## CsCoScCl6 (C2, #5)
r2SCAN+U+rVV10 results
calculated bandgap energy: 3.40 eV

## La3Cu2Si4 (C2/m, #12)
r2SCAN meta-GGA results
L* (CIELAB colour): 72
a* coordinate in CIELAB color space: 1
CIE b*: 2
metric chroma C*ab: 2

## Mg5VRh6 (Cmmm, #65)
r2SCAN meta-GGA results
elastic constant C11: 243 GPa
elastic constant C12: 87.5 GPa
elastic constant C13: 100 GPa
elastic constant C22: 242 GPa
elastic constant C23: 97.3 GPa
elastic constant C33: 218 GPa

## ErMnO3 (P6_3cm, #185)
r2SCAN+U results
valence band effective density of states Nv at 300 K: 3.2e+20 per cm³
ΔE to next VB (same spin): 0.00 eV
energy separation between the spin-up and spin-down valence-band maxima: 0.48 eV

## CaScAg2 (P4/mmm)
r2SCAN meta-GGA results
real part ε1 of the complex permittivity for 633 nm light: -5.1
imaginary dielectric function ε2(633 nm): 9.6

## Cs2OsO2Cl4 (I4/mmm, #139)
r2SCAN+rVV10 shifted to the HSE06 gap results
long-wavelength refractive index: 1.86
ε∞: 3.44
index of refraction at 589 nm: 1.91
birefringence Δn at long wavelengths: 0.190
birefringence Δn at 589 nm: 0.227
Vd: 22

## HfFe4Sb (F-43m, #216)
r2SCAN meta-GGA results
hafnium electric field gradient (Vzz): 0.00 ×10²¹ V/m²
iron electric field gradient (Vzz): -9.85 ×10²¹ V/m²
asymmetry parameter of the electric field gradient at Fe: 0.00
antimony electric field gradient (Vzz): 0.00 ×10²¹ V/m²

## Ca2LaSbN (P4/mmm, #123)
r2SCAN meta-GGA results
calculated E_gap with SO coupling: 0.00 eV